Calculated properties

Compound  Case  Theory  Remark  Ionization energy shift with respect to the bare film (referenced to the bulk band edge, average of both faces) [eV]
t-Hf0.5Zr0.5O2 (101) slab in vacuum (P42/nmc, 3 cation layers)  indices based on a 3.6 × 3.6 × 5.2 Å unit cell, layered Hf/Zr ordering, 4 adsorbed H2O per face, 45 Å² surface cell  one-shot HSE06 on r2SCAN+rVV10 orbitals and geometries  not checked against measurements; it may have no barrier to the lower form; sensitive to the arrangement of H; only metastable  -1.81
a free-standing (111) film of 5 cation layers cut from polar orthorhombic (Pca21) ZrO2  polar axis c, with 2 H2O taken up on each face and 1 × (H⁺ taken off on the positive face and H⁺ added on the negative face) per 46 Å² cell  one-shot HSE06 on r2SCAN+rVV10 orbitals and geometries  not checked against measurements; sensitive to the arrangement of H  -1.11
a free-standing (110) film of 6 cation layers cut from tetragonal (P42/nmc) HfO2  indexed on a 3.6 × 3.6 × 5.2 Å cell, with 2 HF taken up on each face per 26 Å² cell  r2SCAN+rVV10  not checked against measurements; it may have no barrier to the lower form; the bare film was held to its symmetry; sensitive to the arrangement of H; only metastable  -0.83
freestanding (110)-oriented rutile SnO2 (P42/mnm) film 4 cation layers thick  (2×1) cell, 1 NH3(ads)/43 Å² on each side  one-shot HSE06 on r2SCAN+rVV10 orbitals and geometries  not checked against measurements; sensitive to the arrangement of H  -1.98
freestanding (100)-oriented rutile TiO2 (P42/mnm) film 6 cation layers thick  (2×2) cell, 1 H2O(ads)/54 Å² on each side  one-shot HSE06 on r2SCAN+rVV10 orbitals and geometries  not checked against measurements; sensitive to the arrangement of H  -0.29
unsupported (100) nanosheet of 8 cation layers taken from cubic rock-salt MgO (Fm-3m)  (2×2) cell, 2 HF(ads)/35 Å² on each side  one-shot HSE06 on r2SCAN+rVV10 orbitals and geometries  not checked against measurements; sensitive to the arrangement of H  1.12
10-cation-layer free-standing (11-20) slab of hexagonal wurtzite ZnO (P63mc)  HF coverage of 3 per 29 Å² on each side  one-shot HSE06 on r2SCAN+rVV10 orbitals and geometries  not checked against measurements; sensitive to the arrangement of H  0.56